| Formula | Theory | Remark | Ec − EF at the interface [eV] | EF − Ev at the interface [eV] |
|---|---|---|---|---|
| marcasite-type CuSe2(010) on orthorhombic Sc2S3(001) | r²SCAN+rVV10 with HSE06 band edges | this method failed a lab check: a barrier's change between two metals on one substrate | 0.83 | 1.11 |